Relaxed structures from a DFT study of interstitial O near the interface of HfO2/SiO2 on Si(001)

They can include metastable forms and reference structures, such as a clean host or a free molecule. Learned potentials proposed many of the starting structures, and made any amorphous part.

A periodic cell (H8Hf66O261Si244, charge -2), relaxed in HSE06:
579
Lattice="10.8885 10.8885 0 -10.8885 10.8885 0 1.0762 -0.3654 37.9438" pbc="T T T"
O -2.558 8.112 0.233
O -8.024 13.606 0.197
O 2.869 13.619 0.199
Si -1.412 9.261 0.26
Si -6.846 14.731 0.301
Si 4.045 14.745 0.306
O -2.555 18.992 0.252
Si -1.415 20.147 0.286
Si 2.016 7.04 0.372
Si -6.769 9.387 0.431
Si 4.118 9.379 0.42
Si 2.02 17.939 0.391
Si 1.604 1.721 0.454
Si -3.674 6.969 0.509
Si 1.615 12.614 0.456
Si -3.68 17.856 0.524
Si -1.691 3.574 0.628
Si -3.375 12.674 0.596
Si 7.524 12.685 0.592
Si -1.697 14.455 0.633
Si 0.263 8.149 1.541
Si -8.039 10.939 1.634
Si 2.856 10.938 1.626
Si 0.263 19.038 1.56
Si 3.045 5.462 1.722
Si -2.379 10.903 1.722
Si 8.503 10.908 1.727
Si -5.199 13.674 1.675
Si 5.693 13.678 1.669
Si 3.047 16.356 1.734
Si -2.558 5.387 1.808
Si -5.236 8.198 1.753
Si 5.648 8.201 1.756
Si -2.559 16.27 1.814
Si 0.116 2.769 1.876
Si 0.118 13.657 1.875
Si -1.08 6.8 2.99
Si -9.341 9.534 3.006
Si 1.548 9.535 2.991
Si -3.832 9.575 3.047
Si 7.052 9.579 3.049
Si -6.597 12.268 2.983
Si 4.295 12.271 2.977
Si -1.081 17.684 3
Si 1.581 4.165 3.072
Si -6.526 6.809 3.133
Si 4.358 6.806 3.125
Si 1.579 15.055 3.076
Si -1.088 1.295 3.201
Si -3.945 4.115 3.162
Si -1.085 12.183 3.199
Si -3.946 15 3.168
Si -2.521 2.717 4.433
Si 0.235 5.5 4.433
Si -7.954 8.198 4.388
Si -2.458 8.17 4.363
Si 2.933 8.201 4.375
Si -5.233 10.923 4.381
Si 5.655 10.928 4.378
Si -7.938 13.634 4.373
Si -2.518 13.602 4.436
Si 2.953 13.635 4.371
Si 0.236 16.387 4.442
Si -2.461 19.061 4.364
Si -5.221 5.478 4.536
Si -10.608 10.843 4.495
Si 0.286 10.841 4.488
Si -5.224 16.369 4.532
Si 4.31 9.556 5.742
Si -1.135 4.101 5.757
Si 4.274 4.092 5.789
Si -3.803 6.845 5.795
Si 1.591 6.86 5.762
Si -1.123 9.505 5.78
Si -6.578 9.553 5.753
Si -9.259 12.27 5.779
Si -3.884 12.261 5.772
Si 1.633 12.268 5.775
Si 7.002 12.264 5.771
Si -1.132 14.989 5.764
Si 4.274 14.979 5.793
Si -3.808 17.737 5.793
Si 1.591 17.744 5.777
Si -1.129 20.394 5.786
Si 0.236 2.743 7.111
Si -2.468 5.458 7.149
Si 2.933 5.49 7.109
Si -5.197 8.204 7.122
Si 0.239 8.173 7.146
Si 5.688 8.212 7.115
Si -7.909 10.921 7.146
Si -2.493 10.898 7.091
Si 2.985 10.92 7.141
Si 8.388 10.902 7.095
Si -5.223 13.637 7.122
Si 0.244 13.628 7.114
Si 5.661 13.63 7.126
Si -2.469 16.353 7.147
Si 2.938 16.373 7.124
Si 0.233 19.061 7.155
Si -1.141 12.263 8.449
Si -1.147 1.378 8.451
Si -3.862 4.091 8.477
Si 1.579 4.139 8.456
Si -6.562 6.825 8.472
Si -1.109 6.819 8.508
Si 4.319 6.829 8.453
Si -9.289 9.546 8.48
Si 1.609 9.544 8.471
Si -3.825 9.562 8.475
Si 7.053 9.568 8.478
Si -6.547 12.29 8.498
Si 4.341 12.281 8.508
Si -3.86 14.991 8.476
Si 1.589 15.015 8.471
Si -1.119 17.711 8.519
Si 0.196 0.001 9.801
Si -2.513 2.72 9.832
Si 2.976 2.819 9.792
Si -5.208 5.458 9.836
Si 5.675 5.48 9.821
Si -7.898 8.204 9.835
Si -2.48 8.189 9.84
Si 2.986 8.194 9.829
Si 8.394 8.204 9.849
Si -5.151 10.942 9.828
Si 0.21 10.886 9.791
Si -2.501 13.619 9.823
Si 2.982 13.688 9.818
Si 0.239 5.461 9.864
Si 5.724 10.929 9.85
Si 0.24 16.345 9.86
Si 1.587 1.418 11.022
Si 1.588 12.285 11.048
Si -1.182 4.108 11.166
Si 4.333 4.149 11.214
Si -3.853 6.827 11.174
Si 1.618 6.842 11.189
Si 7.009 6.851 11.18
Si -1.133 9.549 11.212
Si 4.393 9.538 11.169
Si -6.483 9.57 11.152
Si 9.736 9.56 11.237
Si -3.825 12.278 11.247
Si -1.169 14.992 11.172
Si 4.348 15.009 11.246
Si 1.622 17.724 11.179
Si 7.061 12.258 11.267
Si -7.865 11.038 12.329
Si 0.197 2.68 12.39
Si 2.993 10.968 12.353
Si 0.211 13.566 12.415
Si 0.248 8.186 12.548
Si -2.527 16.392 12.517
Si 0.265 19.084 12.53
Si -2.527 5.477 12.556
Si 3.002 5.551 12.577
Si -5.138 8.212 12.562
Si 5.726 8.206 12.623
Si -2.491 10.875 12.622
Si 5.712 13.633 12.631
Si -5.183 13.684 12.582
Si 2.999 16.428 12.572
Si 8.359 10.856 12.682
Si -9.152 9.645 13.64
Si 1.549 4.082 13.65
Si 1.688 9.622 13.71
Si 1.585 14.942 13.69
Si -1.073 1.346 13.884
Si -1.13 6.833 13.906
Si -1.084 12.235 13.89
Si 4.323 12.178 13.859
Si -6.567 12.292 13.858
Si -1.117 17.717 13.866
Si -3.854 4.137 14.014
Si -6.569 6.962 13.963
Si 4.285 6.959 14.031
Si -3.88 15.083 13.955
Si -3.789 9.506 14.059
Si 7.064 9.476 14.166
Si 2.65 2.587 15.019
Si 0.069 5.193 15.039
Si -7.428 8.906 15.036
Si 2.688 13.38 15.002
Si 0.044 16.055 15.004
Si 0.628 0.215 15.057
Si -5.65 10.506 15.08
Si 0.576 11.09 15.124
Si -2.227 13.868 15.098
Si -2.14 2.969 15.174
Si 3.288 8.8 15.2
Si 5.131 10.407 15.207
Si -5.015 5.812 15.275
Si 5.881 5.821 15.32
Si -2.612 7.879 15.437
O 1.614 1.43 15.512
Si 8.344 7.823 15.478
O 1.594 12.292 15.533
O -1.086 14.971 15.538
O -1.019 4.088 15.623
O -3.8 6.804 15.709
O 7.126 6.779 15.769
H 0.857 5.808 16.126
H 0.77 16.709 16.104
O 3.216 14.114 16.339
O 2.998 3.443 16.351
O -2.935 13.11 16.359
O 0.414 21.127 16.425
O 0.331 10.272 16.519
H -5.423 10.869 16.506
O 8.197 13.087 16.502
O -8.026 8.998 16.565
H 5.389 10.874 16.597
O 5.105 5.487 16.707
O 2.486 8.668 16.651
O 5.093 16.392 16.665
O -1.975 8.151 16.925
O -1.785 18.902 16.926
Si 1.486 20.275 17.324
Si 1.291 9.393 17.515
O 0.793 18.851 17.596
O 6.477 14.534 17.741
O 1.098 14.862 17.744
Si 2.609 14.257 17.842
Si 2.549 3.456 17.911
O -0.864 5.978 17.95
Si -3.115 13.647 17.891
O -4.463 14.542 17.908
Si 7.829 13.677 17.974
Si -0.69 18.371 18.038
O 1.041 4.067 18.092
Si 5.283 4.76 18.142
O -1.71 14.388 18.136
Si 5.295 15.595 18.053
O -0.72 16.762 18.108
Si -1.117 7.561 18.192
O 0.323 8.299 18.201
O 2.574 1.925 18.4
O -1.696 3.547 18.448
O 2.596 12.819 18.54
O 3.818 15.113 18.536
Si -0.339 15.214 18.5
O 3.796 4.254 18.604
Si -0.427 4.57 18.644
O -9.036 10.264 18.624
O 1.989 10.293 18.65
O -3.485 12.451 18.884
O 7.352 12.543 18.991
O -4.968 5.599 19.244
O 5.861 5.748 19.283
Si -8.863 11.677 19.394
Si 2.006 11.68 19.508
O -0.862 19.108 19.483
O -1.909 7.771 19.61
O -4.249 10.095 19.788
O 0.58 1.315 19.914
O 6.643 10.151 19.892
O 0.484 12.072 19.873
O -0.088 14.837 20.002
O -0.284 4.81 20.216
Si -3.449 11.469 20.163
Si 7.499 11.493 20.209
O 9.103 11.227 20.271
O -1.867 11.225 20.418
O -6.886 8.2 20.541
O -7.881 11.531 20.652
Si -4.649 5.256 20.798
O 2.898 11.556 20.832
O -2.952 15.659 20.805
Si -4.375 16.366 20.76
O -0.129 17.12 20.903
Si -0.166 18.677 20.909
Si -0.571 1.072 20.997
Hf -5.073 8.833 21.029
O -3.223 4.576 21.111
Si -0.6 11.986 21.051
Si -1.833 8.015 21.229
O 2.908 16.788 21.345
O 1.435 19.128 21.268
O 6.594 7.001 21.411
Hf 5.939 9.043 21.359
O 5.056 15.232 21.412
O -4.703 6.714 21.516
O -4.048 12.036 21.545
O -5.47 15.422 21.546
Si 2.92 18.41 21.525
Hf -1.042 15.515 21.608
O 3.165 5.876 21.65
O -0.684 8.962 21.66
O 7.057 12.049 21.65
O -0.928 2.45 21.837
Hf -1.31 4.505 21.826
O -0.966 13.334 21.92
O 3.016 3.253 22.009
O 1.505 7.864 22.045
O 4.168 8.28 22.011
O -3.214 8.562 21.957
O -1.72 6.595 22.08
Si 3.641 15.549 22.106
O -0.826 19.464 22.142
Si 3.941 4.552 22.158
O 10.819 11.105 22.276
O 0.005 11.189 22.33
O 2.823 14.177 22.255
Si 2.927 7.298 22.377
O -5.676 10.079 22.459
Hf -7.794 12.063 22.527
O 4.999 10.545 22.61
O 7.279 9.203 22.708
Hf 3.184 11.94 22.744
O -1.78 17.003 22.919
O 0.31 4.827 23.11
Hf 0.595 9.313 23.125
O 3.28 18.718 23.07
O -8.418 10.236 23.22
O 0.292 15.492 23.199
Hf -3.503 6.684 23.317
O 2.473 10.037 23.308
Hf 0.622 20.236 23.291
O 1.494 1.968 23.434
Hf 7.529 7.208 23.386
Hf -4.376 11.62 23.473
Hf 6.549 11.611 23.536
O -6.106 12.68 23.594
O 1.563 12.687 23.622
O 4.919 12.879 23.683
O 3.623 15.936 23.736
O 3.837 4.695 23.812
Hf -0.5 1.589 23.881
O -2.107 4.834 23.928
O -4.489 4.988 23.866
Hf -0.526 12.533 23.895
O 3.132 7.292 24.044
O -2.644 12.672 23.957
O 8.384 12.866 23.989
O -4.145 16.108 23.995
Hf 1.824 3.904 24.117
Hf -6.608 9.241 24.141
O -5.229 7.512 24.168
Hf 4.301 9.223 24.163
Hf 1.827 14.683 24.184
O 5.675 7.614 24.264
O 0.446 7.846 24.633
O 0.629 18.7 24.582
Hf -0.569 6.053 24.682
Hf -0.705 16.783 24.696
O -2.315 7.418 24.783
O -4.671 10.051 24.796
O -0.306 10.689 24.75
O 10.678 10.662 24.756
O -1.751 15.128 24.819
O 6.068 10.141 24.966
Hf -3.469 14.399 25.044
Hf 7.45 14.452 25.014
O -2.257 18.385 25.026
Hf 5.108 5.854 25.078
Hf 4.996 16.71 25.099
O 0.102 3.025 25.217
O 3.623 11.206 25.151
O -7.145 11.031 25.251
O 0.267 13.751 25.335
O 1.271 5.475 25.417
O 1.219 16.304 25.45
O -4.432 12.428 25.556
O 6.61 12.502 25.566
Hf -6.429 12.973 25.75
Hf 4.524 12.997 25.735
O 2.636 2.956 25.785
O -7.506 8.588 25.895
O 2.783 13.913 25.904
O -5.436 14.803 25.903
Hf 2.07 7.311 25.968
O 5.543 14.85 25.972
O 3.603 8.757 26.065
Hf 1.864 18.068 26.157
O -4.258 6.239 26.425
O 3.666 6.018 26.501
O -2.334 9.715 26.547
O 3.577 16.893 26.521
O -1.179 5.998 26.578
O 6.614 6.239 26.558
O 8.57 9.79 26.594
Hf -4.108 10.621 26.698
Hf -2.649 7.547 26.794
Hf -0.411 10.437 26.759
Hf 6.761 10.649 26.791
O -1.034 17.041 26.759
O 1.455 0.732 26.916
O -2.951 3.722 26.93
O 1.205 9.107 26.888
Hf 10.455 10.452 26.855
Hf 8.238 7.556 26.975
Hf -7.96 10.33 26.965
Hf 2.977 10.442 26.963
O 1.425 11.637 26.986
O 1.103 19.945 26.987
O -0.965 1.486 27.071
Hf 0.91 2.693 27.114
O -1.014 12.319 27.105
O -3.14 14.498 27.051
Hf 0.898 13.568 27.2
O 4.709 11.709 27.409
O -6.305 11.765 27.453
O -4.535 8.835 27.562
O 6.457 8.837 27.659
O 1.815 6.85 28.049
O -0.975 7.894 28.041
Hf -4.418 15.754 28.05
Hf 6.489 15.766 27.967
O -0.518 3.909 28.19
O -3.693 11.93 28.216
O 7.242 12.012 28.245
O -0.576 14.753 28.238
O 1.766 17.686 28.185
O 2.228 3.742 28.275
O -1.085 18.856 28.311
Hf -2.099 13.339 28.412
Hf 8.847 13.391 28.411
O 2.212 14.628 28.376
Hf 3.302 5.479 28.469
O 4.877 14.544 28.537
Hf 3.33 16.315 28.534
O -2.881 6.128 28.596
O -6.042 14.538 28.578
Hf -0.94 5.856 28.732
O -2.882 16.94 28.709
Hf -0.938 16.703 28.824
O -5.733 6.38 28.871
O 5.1 6.407 28.935
O -8.148 9.599 28.929
O 2.754 9.636 28.909
O -0.324 10.296 28.897
O 10.585 10.365 28.924
Hf 0.778 8.504 28.973
Hf 0.714 19.377 29.077
Hf -5.348 12.692 29.24
Hf 5.554 12.711 29.252
O 0.883 1.873 29.42
Hf -5.179 8.332 29.416
Hf 5.684 8.329 29.451
O 0.864 12.738 29.466
O -3.656 14.263 29.522
O 7.276 14.339 29.457
O -5.55 10.452 29.743
O 5.339 10.483 29.757
O 3.67 12.363 29.932
O -7.219 12.346 29.979
O 0.127 6.937 30.137
Hf 2.342 2.975 30.185
O 0.147 17.774 30.243
O -1.693 12.688 30.324
O 9.227 12.75 30.314
Hf 2.316 13.827 30.26
O 2.771 5.105 30.365
O -3.556 8.22 30.392
O 7.298 8.181 30.436
O 2.852 15.972 30.425
Hf -7.354 10.324 30.575
Hf 3.512 10.34 30.578
Hf -0.065 11.34 30.605
Hf 10.852 11.39 30.64
O -1.359 4.598 30.792
O 0.912 9.34 30.9
O -1.37 15.456 30.852
O -6.518 8.439 30.95
O 4.356 8.481 30.979
O 0.833 20.231 30.955
O -5.054 13.274 31.318
O 5.825 13.348 31.287
Hf 7.906 14.105 31.43
Hf -2.995 14.064 31.457
O 1.888 0.793 31.678
O 1.06 3.636 31.707
O 1.921 11.708 31.671
O 1.052 14.554 31.751
O 3.523 3.4 32.044
Si -0.308 4.45 31.993
Si -3.198 8.393 31.954
Si 7.665 8.388 31.988
O -3.831 4.899 32.129
Hf 0.256 7.833 32.131
O 3.495 14.259 32.109
Si -0.329 15.339 32.062
O -3.85 15.766 32.145
O -1.738 7.833 32.206
Hf 0.223 18.706 32.19
O 2.378 7.193 32.299
O -1.023 10.937 32.343
O 9.84 10.984 32.337
O 2.364 18.073 32.321
O -1.766 18.72 32.259
O -3.444 9.927 32.376
O 7.427 9.935 32.373
Hf 2.502 5.168 32.461
Si -6.097 13.452 32.547
Hf 2.484 16.05 32.501
O 0.34 5.781 32.621
Si 4.807 13.46 32.555
O -3.074 12.564 32.742
O 7.779 12.586 32.694
O 0.314 16.662 32.714
O -4.39 7.564 32.781
O 6.473 7.566 32.824
O -7.692 9.814 32.758
O 3.181 9.821 32.785
O 4.704 5.929 32.993
Hf -6.853 7.925 32.989
Hf 4.035 7.937 33.003
Si -2.486 11.096 32.99
Si 8.371 11.122 32.972
O -6.715 12.012 32.981
O 4.222 11.996 32.961
O 4.72 16.82 32.998
O -1.11 3.56 33.128
Si -4.522 5.923 33.128
Si 6.353 5.909 33.14
Si -8.197 11.325 33.056
Si 2.716 11.344 33.056
O -1.111 14.428 33.183
O 0.289 8.667 33.945
O -5.497 14.17 33.888
O 5.416 14.176 33.891
O 0.277 19.58 33.983
O 1.88 0.735 34.387
O 2.403 5.184 34.438
O 1.898 11.66 34.378
O -3.715 5.824 34.547
O 2.433 16.076 34.471
O -2.637 10.907 34.619
O 8.225 10.935 34.598
O -3.719 16.704 34.557
Si -0.911 3.413 34.777
Si -0.913 14.292 34.825
O 3.391 7.601 34.867
O 3.407 18.5 34.866
O 0.606 2.855 35.15
O 0.614 13.756 35.185
O -1.274 4.882 35.336
O -1.641 7.439 35.281
O 8.787 13.373 35.312
O -1.637 18.316 35.306
O 3.463 2.497 35.399
Si -0.143 8.107 35.375
O -2.091 13.348 35.36
O 3.476 13.406 35.401
Si -5.8 13.645 35.406
Si 5.098 13.668 35.414
O -1.289 15.759 35.38
Si -0.144 18.997 35.405
Si 1.935 1.918 35.498
Si -2.417 6.038 35.503
Si 2.419 6.43 35.456
Si 1.949 12.823 35.506
Si -2.428 16.921 35.523
Si 2.438 17.335 35.474
Si -3.093 12.092 35.609
Si 7.796 12.118 35.601
O -4.703 12.431 35.562
O 6.187 12.452 35.583
O 0.917 6.957 35.778
O 0.933 17.855 35.788
O -0.09 9.203 36.612
O -5.462 14.659 36.645
O -0.093 20.092 36.641
O 5.429 14.685 36.651
O 2.859 5.874 36.927
O 2.871 16.776 36.944
O 1.858 1.233 36.968
O -3.034 5.99 37.008
O 1.878 12.119 36.966
O -3.055 16.887 37.024
O -2.78 11.64 37.123
O 8.142 11.664 37.106
H -0.127 3.641 37.25
H -5.053 9.592 37.161
H 5.838 9.582 37.152
H -0.127 14.532 37.262
O -6.778 7.891 37.916
O 4.112 7.879 37.903
